First-principles data

According to AM05, a neutral vacant Sr site (8-fold site) in triclinic Sr₄Hf₃TiO₁₂ in P-1, #2 (40-atom supercell, elemental reference states) (remark: doubtful: it includes the strain energy of another functional's geometry) has a formation energy of 8.7 eV.
According to N12, a neutral vacant Se site (site 3 of 4) in trigonal ZrPtSe₂Te₂ in P3m1, #156 (36-atom supercell, elemental reference states) (remark: doubtful: it includes the strain energy of another functional's geometry) has a formation energy of 2.5 eV.
At the r2SCAN level, neutral interstitial Mg in tetragonal SrMgAl₃ in I-4m2, #119 (45-atom supercell, elemental reference states) (remark: doubtful) shows a formation energy of 2.0 eV.
According to PET-OMat-S (machine-learned potential), a neutral vacant Al site in trigonal CeAl₂Ge₂ in P-3m1, #164 (30-atom supercell, elemental reference states) has a formation energy of 0.7 eV.
According to PET-OMat-S (machine-learned potential), a neutral S vacancy in PbCd2STe2 in P3m1 (24-atom cell, from the pure elements) has a formation energy of 1.9 eV.
According to AM05, a neutral Hf-on-Ge antisite in orthorhombic HfGeO₄ (hafnium germanate) in Cmmm, #65 (24-atom supercell, elemental reference states) (remark: doubtful: it includes the strain energy of another functional's geometry) has a formation energy of -5.7 eV.
According to HSE06, a neutral vacant O site in tetragonal Ba₇BiSb₂O₂ in I4/mmm, #139 (24-atom supercell, elemental reference states) (remark: doubtful: it includes the strain energy of another functional's geometry) has a formation energy of 6.3 eV.
At the HSE06+D3(BJ) level, neutral interstitial S in triclinic NbS₂F₂ in P-1, #2 (30-atom supercell, elemental reference states) (remark: doubtful: it includes the strain energy of another functional's geometry) shows a formation energy of 1.6 eV.
At the LDA level, a neutral P-on-As antisite (site 2 of 2) in orthorhombic Ga₃PAs₂ in C222₁, #20 (24-atom supercell, elemental reference states) (remark: doubtful: it includes the strain energy of another functional's geometry) shows a formation energy of -0.1 eV.
According to MACE-MPA-0+D3(BJ) (machine-learned potential), a neutral vacant K site (site 2 of 2) in trigonal K₃Nb₂BiO₉ in P-3m1, #164 (30-atom supercell, elemental reference states) has a formation energy of 4.7 eV.
At the PBEsol level, a neutral Ni vacancy (site 1 of 4) in Ni9Al2Ge in P4/mmm (48-atom cell, from the pure elements) shows a formation energy of 1.3 eV.
At the AM05 level, a neutral vacant Nb site (site 3 of 4) in cubic TiNb₁₅ in Pm-3m, #221 (32-atom host supercell, Ti-rich regime) (remark: doubtful: it includes the strain energy of another functional's geometry) shows a formation energy of 2.9 eV.